r2SCAN gives the Ta–Lu complex (Ta_Hf–Lu_Hf) in monoclinic HfO2 (P2_1/c, monoclinic) (defect charge of 0) a Q_O (Bader, single atom at r = 3.0 Å from the defect centre) of -1.36 e, a Q_Hf (Bader, single atom at r = 3.1 Å from the defect centre) of 2.65 e, a Q_O (Bader, single atom at r = 3.3 Å from the defect centre) of -1.37 e, a Q_O (Bader, single atom at r = 3.7 Å from the defect centre) of -1.34 e, a Q_O (Bader, single atom at r = 3.8 Å from the defect centre) of -1.36 e and a Q_O (Bader, single atom at r = 4.0 Å from the defect centre) of -1.33 e.
r2SCAN gives O diffusion along the Σ13 (510)[001] symmetric tilt grain boundary in bcc W (remark: this method missed its lab check) an activation enthalpy of diffusion in the [001] direction, including any defect formation enthalpy of 0.86 eV, an activation enthalpy of diffusion in the [1-50] direction, including any defect formation enthalpy of 3.50 eV, an activation energy difference relative to bulk diffusion, along the easiest direction of 0.69 eV and a minimum Qgb plus segregation energy, relative to lattice diffusion of -2.75 eV.
HSE06 gives interstitial O near the interface of amorphous Al2O3 on amorphous In3GaZn2O8 (2.8 Å into the amorphous In3GaZn2O8 from interface 1, bonded to 1 In + 1 O + 1 Zn at charge +2, bonded to 1 Al + 2 In + 1 Zn at charge -2) (remark: one site in one model; the glass itself may hold the carrier; not converged with the cell's size; this method missed its lab check) an E(+1/0) − EV, with EV of amorphous Al2O3 of 1.19 eV and a depth of the (+1/0) defect level below the conduction band edge of amorphous Al2O3 of 4.24 eV.
harmonic transition-state theory on rev-vdW-DF2 predicts that the reaction Co(iPr-amd)2* → Co(CH3CH(CH2)NC(CH3)NCH(CH3)CH3)(iPr-amd)* + H* on Co/Si-terminated CoSi(100) precovered with 3.8 I per nm² (1.56 nm² cell, iPr-amd: N,N'-diisopropylacetamidinate) (remark: this method missed its lab check on clean surfaces' barriers; the barrier may be too high, as the path starts above the reactants' lowest state; the search may have missed a lower arrangement of the layer; may be too fast, as any rise to the separated fragments isn't counted) has a log10 of the forward rate constant in s⁻¹ at 200 °C of 3.1, a log10 of the forward rate constant in s⁻¹ at 300 °C of 4.7 and a log10 of the forward rate constant in s⁻¹ at 400 °C of 5.8.
r2SCAN predicts that the Li–Mg complex (Li_i–Mg_Ga) in cubic GaAs (global-minimum configuration found for each charge state) has a lowest eigenvalue of the elastic dipole tensor in charge state 0 (positive for lattice expansion) of 5.7 eV, an intermediate principal elastic dipole component, charge 0 (sign convention: positive = expansive) of 7.1 eV and a largest principal value of the elastic dipole tensor in charge state 0 (positive for lattice expansion) of 7.2 eV.
r²SCAN+rVV10 predicts that O adsorbed on clean Rh(111), coverage 12.1 nm⁻² (in-plane supercell area: 0.75 nm2) (remark: a rebuilt layer, which a real surface needn't reach; r2SCAN+rVV10's magnetism here may be an artefact) has an initial-state mean Bader charge of the surface rhodium atoms that go on to bond 2 added O of -0.05 e, a mean QTAIM (Bader) atomic charge of surface Rh in the modified surface, 2 added O attached of 0.47 e, an initial mean bond distance to back-bonded Rh neighbours, intact bonds, for surface Rh that takes up 2 added O of 2.668 angstrom and a mean interatomic distance along intact Rh–Rh back bonds in the modified surface, for surface Rh binding 2 added O of 2.676 angstrom.
r²SCAN on HSE06 geometries gives the Cr–Zn complex (Cr_i–Zn_Si) in diamond cubic Si (charge +1, spin 3/2, about C3v symmetry, nucleus: Si with 4 Si at 2.35 to 2.36 Å, 4.7 Å from the atom with the most spin, mean of 3 alike) (remark: may be spin-contaminated; the isotropic part lacks core polarization) a Si-29 contact hyperfine constant of -3.20 MHz and a ²⁹Si dipolar hyperfine coupling T (A∥ = a_iso + 2T) of -0.15 MHz.
rev-vdW-DF2 gives Pt_P in free-standing monolayer phosphorene a preferred charge state when the Fermi level lies at the middle of the band gap of 0.00 e.